DFT results

CaWO4 [I41/a]
functional: r2SCAN+U
density: 6.13 g/cm³
energy above competing phases: -127 meV/atom
expt.: density 6.12 g/cm³ (tetragonal, 293 K, X-ray density)